According to transition-state theory on r²SCAN+rVV10, the reaction Si-Si + HBr → Si-Br + H-Si of one molecule with one Si-Si bond in a-SiC:H with 42 at.% H (modeled as Si40C44H60) (at one 2.31 Å bond picked as typical, with the attacked Si bonded to 1 H, 2 C and 1 Si, and the leaving Si to 2 C and 2 Si at angles of 103°, 113° and 114° to the bond) (remark: not checked against measurements; the glass is a bond-switching model; other bonds change too; the highest of 2 saddles; no tunnelling or back reaction) has a log10 of the prefactor in s⁻¹ (including the zero-point term, 25 °C) of 13.7, a log10 of the rate constant in s⁻¹ (once the molecule is beside the bond, 400 °C) of 3.0, a log10 of the rate per bond in s⁻¹ (in equilibrium with the gas at 1 bar, 400 °C) of -7.9, a log10 of the prefactor in s⁻¹ (including the zero-point term, 400 °C) of 13.3, a log10 of the rate constant in s⁻¹ (once the molecule is beside the bond, 900 °C) of 7.2 and a log10 of the rate per bond in s⁻¹ (in equilibrium with the gas at 1 bar, 900 °C) of -2.1. According to transition-state theory on r²SCAN+rVV10, the reaction C=C + HBr → C(Br)-CH of one molecule with one C=C bond in a-C:H network whose H atomic fraction is 36% (represented by C96H54) (at one 1.34 Å bond picked as typical, with the attacked C bonded to 1 H and 2 C, and the double bond's other C to 3 C at angles of 113° and 127° to the bond) (remark: not checked against measurements; the glass is a bond-switching model; the highest of 2 saddles; no tunnelling or back reaction) has a log10 of the prefactor in s⁻¹ (including the zero-point term, 25 °C) of 11.8, a log10 of the prefactor in s⁻¹ (including the zero-point term, 400 °C) of 12.1 and a log10 of the prefactor in s⁻¹ (including the zero-point term, 900 °C) of 12.1. According to transition-state theory on r²SCAN+rVV10, the reaction Si-O + H2 → Si-H + H-O of one molecule with one Si-O bond in compacted amorphous SiO2 (at one 1.65 Å bond picked for a low transition state, with the attacked Si bonded to 4 O, and the leaving O to 2 Si at an angle of 124° to the bond) (remark: not checked against measurements; the glass is a bond-switching model; no tunnelling or back reaction) has a log10 of the prefactor in s⁻¹ (including the zero-point term, 900 °C) of 12.3. At the transition-state theory on r²SCAN+rVV10 level, the reaction Si-O + HBr → Si-Br + H-O of one molecule with one Si-O bond in fluorosilicate glass (SiOF) with 7% F (modelled as Si36F8O68) (at one 1.62 Å bond picked as typical, with the attacked Si bonded to 4 O, and the leaving O to 2 Si at an angle of 150° to the bond) (remark: not checked against measurements; the glass is a bond-switching model; rough, as the saddle's unstable mode wasn't resolved; no tunnelling or back reaction) shows a log10 of the prefactor in s⁻¹ (including the zero-point term, 25 °C) of 10.5, a log10 of the rate constant in s⁻¹ (once the molecule is beside the bond, 400 °C) of -1.7, a log10 of the rate per bond in s⁻¹ (in equilibrium with the gas at 1 bar, 400 °C) of -8.0, a log10 of the prefactor in s⁻¹ (including the zero-point term, 400 °C) of 11.2, a log10 of the rate constant in s⁻¹ (once the molecule is beside the bond, 900 °C) of 4.0 and a log10 of the rate per bond in s⁻¹ (in equilibrium with the gas at 1 bar, 900 °C) of -2.4.